{"compound": "As vacancy near the interface of Al2O3 on As-terminated In0.5Ga0.5As(001)", "system": "interface 1 (Al2O3 on the upper As-terminated (001) face of In0.5Ga0.5As), 3.8 Å into In0.5Ga0.5As, bonded to 2 Ga + 2 In", "method": "HISS", "remark": "one site in one model; a metastable level in HSE06; the defect moves or rebonds away from this site; includes a wider rearrangement of the stack; not converged with the cell's size; the same calculation in HSE06 missed its lab check", "transition level above valence band of In0.5Ga0.5As (-2/-3) [eV]": 0.26}